Computed values

We ran HSE06 at r2SCAN's lattice on interstitial C next to interstitial O in diamond cubic Si [Fd-3m] (charge +1, Cs symmetry) and found that its ⟨d(C–Si)⟩ (defect C, 3 neighbors, 64-site cell, 1 k-point) is 1.803 angstrom and its ⟨d(O–Si)⟩ (defect O, 2 neighbors, 64-site cell, 1 k-point) is 1.762 angstrom.